Task: estimate the DFT-PBE result for a neutral In vacancy (next to 4 As) in In4PAs3 (Amm2) (32-atom cell, from the pure elements) (remark: doubtful: it includes the strain energy of another functional's geometry).
Answer: defect formation enthalpy ΔH_f 2.71 eV

Q: What does DFT-r2SCAN give for a neutral Li interstitial in InGa3Sb4 (P-43m) (32-atom cell, from the pure elements) (remark: doubtful: it includes the strain energy of another functional's geometry)?
A: The defect formation enthalpy ΔH_f is -0.57 eV.

Task: estimate the PET-OMat-S (machine-learned potential) result for a neutral sulfur-site vacancy in wurtzite cadmium sulphide (supercell of 36 atoms, under sulfur-rich conditions).
Answer: defect formation enthalpy ΔH_f 2.76 eV

Task: estimate the DFT-PBE result for a neutral copper-site vacancy (16-fold site) in cubic ZrCu5 (F-43m, no. 216) (supercell of 24 atoms, under zirconium-rich conditions) (remark: doubtful: it includes the strain energy of another functional's geometry).
Answer: defect formation enthalpy ΔH_f 1.98 eV

Task: estimate the DFT-PBEsol result for neutral iron on the ruthenium site in monoclinic RuFeS4 (P2/m, no. 10) (+1.5% biaxial epitaxial strain on (010) (ordered-phase indexing), 24-atom simulation cell, elemental phases as reference).
Answer: defect formation enthalpy ΔH_f -0.01 eV

Task: estimate the optB88-vdW result for a neutral Sb vacancy (next to 3 Se and 3 Te) in Sb2Se2Te (R3m) (35-atom cell, from the pure elements).
Answer: defect formation enthalpy ΔH_f 1.98 eV

Q: What does LAK give for a neutral Pt interstitial in PtGe2 (Pnnm) (24-atom cell, Pt-rich) (remark: doubtful: it includes the strain energy of another functional's geometry)?
A: The defect formation enthalpy ΔH_f is 1.43 eV.

Task: estimate the DFT-PBEsol result for neutral silicon on the germanium site in orthorhombic ordered PtGe0.5Si0.5 (Pmma, no. 51) (32-atom supercell, referenced to the pure elements).
Answer: defect formation enthalpy ΔH_f -0.62 eV